Simulation summary

Calculations on a sheet of MoS2 with PET-MAD-S 1.6+D3(BJ) (machine-learned potential) yield a ΔEf of -0.99 eV per atom.
Calculations on B4 magnesium selenide with BLYP+D3 yield a ΔEf of -1.57 eV per atom. Experiment gives MgSe (NaCl type (B1), Fm-3m) a formation enthalpy of -272 kJ/mol (298 K).
With BLYP, we obtain for AgAuYTlO4 (P-6m2) (2 + 2 superlattice) (remark: doubtful: it includes the strain energy of another functional's geometry) a ΔEf of -1.41 eV per atom.
With PBE+D3(BJ), we obtain for an atomically thin sheet of SSeW a ΔEf of -0.63 eV per atom.